Simulation summary

compound, space group, case, functional, valence band maximum below the vacuum level [eV]
Ga5PAs2Sb2, "Cm, monoclinic", "(010) facet, 6.1 Å thick", PBEsol+D3(BJ), 4.93